* Y$_2$TeO$_6$ (R-3, #148): HSE06@PBE theoretical direct gap E$_g$,dir 4.999 eV